Crystal  Symmetry  Theory  Volume per atom [Å³/atom]
Sr$_2$PaCl$_8$  C2/m  r2SCAN+rVV10  29.6
SrAg2As2  I4/mmm  DFT-r2SCAN  22.2
Ba$_2$ZnSbO$_6$  Fm$\bar{3}$m  DFT-r2SCAN  13.8
Ba$_2$AuIn$_7$  P$\bar{4}$m2  DFT-r2SCAN  29.2
Ti$_2$Ni$_2$Ir$_2$GaAl  P$\bar{4}$m2  DFT-r2SCAN  13.4
Cs$_2$Li$_2$ThSe$_4$  C2/m  r2SCAN+rVV10  29.9
V$_6$IrGe  Pm$\bar{3}$  DFT-r2SCAN  13.4
YZrFe$_6$B$_4$  Pmmm  DFT-r2SCAN  11.1